We ran PBEsol+D3(BJ) on Mg3CdS4 (space group P-43m) and found that its GH is 15.77 GPa, its Young's modulus (Voigt–Reuss–Hill average) is 43.49 GPa, its energy of mixing ΔE_mix (reference states: CdS and MgS, both in space group F-43m) is -1.012 meV/atom, its Poisson's ratio (Voigt–Reuss–Hill average) is 0.379, its longitudinal wave velocity of the polycrystalline aggregate is 5.335 km s⁻¹ and its polycrystalline transverse sound velocity is 2.357 km s⁻¹.